Compound; Space group; Method; Result; measured
Zr3Pd2Zn; P4/mmm; r²SCAN; "average Bader volume of Zr 15.4 Å³; average Bader volume of Pd 22.7 Å³; average Bader volume of Zn 19.3 Å³"; -
Ti2MnAg2S6; P-31m; r²SCAN; "electron density-of-states effective mass 2.1 m0; electron effective density of states (Nc) at 300 K 7.5e+19 per cm³; ΔE to next CB (same spin) 0.00 eV; effective mass of a hole (m*_h) 1.8 m0; hole DOS mass m_dh 2.7 m0; hole effective density of states (Nv) at 300 K 1.1e+20 per cm³"; -
La6FeSn2S14; P3; r²SCAN; "shear modulus μ 23.0 GPa; Young's modulus (Y) 61.0 GPa; ν 0.33; density ρ 4.67 g/cm^3; bulk modulus 58.1 GPa; universal elastic anisotropy (A_U) 0.75"; La3Fe0.5SnS7 (alloy, hexagonal, P63): density = 4.752 g/cm³ (calculated from lattice parameters)
Au4VSc; P4/mmm; r²SCAN; "mean net atomic charge of Sc from Bader analysis 1.70 e; mean net atomic charge of V from Bader analysis 1.27 e; mean net atomic charge of Au from Bader analysis -0.74 e"; -